Simulation summary

Al$_{4}$As$_{6}$BiGa$_{4}$Sb in Pm, monoclinic by HSE06 => calculated electronic band gap 0.20 eV
CdHgOSe in Pca2$_{1}$, orthorhombic by HSE06 (remark: doubtful) => calculated electronic band gap 0.25 eV
BiKSr (10-10) surface in P6$_{3}$/mmc, hexagonal, thickness t = 20.4 Å by r2SCAN => calculated electronic band gap 0.00 eV
V3Al in P4/mmm by HSE06 => calculated electronic band gap 0.00 eV; vs experiment: V3Al (A15, Pm-3n): band gap = 0 eV (a metal, no gap)